Calculated properties

Zr4AsSe2S3 (space group C2/m) was studied in HSE12s (remark: doubtful: it includes the strain energy of another functional's geometry), where its energy of mixing from Zr4AsSe5 and Zr4AsS5 in the C2/m structure equals -6.514 meV/atom.

Zr4AsSeS4 (space group Cm, monoclinic) was studied in HSE06 hybrid DFT (remark: doubtful: it includes the strain energy of another functional's geometry), where its energy of mixing from Zr4AsSe5 and Zr4AsS5 in the C2/m structure equals -3.386 meV/atom.